[RPBE on r2SCAN geometries] TiB2 (P6/mmm), Ni on B's site, rich limits set by the pure elements or spontaneous vacancies, ignoring other compounds (remark: not checked against measurements; may not be converged with the cell's size): E_sol(Ni), Ti-rich, μ_Ni = E_bulk(Ni) = 1.41 eV, E_sol(Ni), B-rich, μ_Ni = E_bulk(Ni) = 2.96 eV
[B2GP-PLYP-D3(BJ)//ωB97X-D3(BJ)] the gas-phase dissociative ionization e⁻ + GaH3(NCMe) → GaH2(NCMe)⁺ + H + 2 e⁻, NCMe: acetonitrile (remark: not checked against measurements): 0 K thermochemical limit for the reaction = 8.70 eV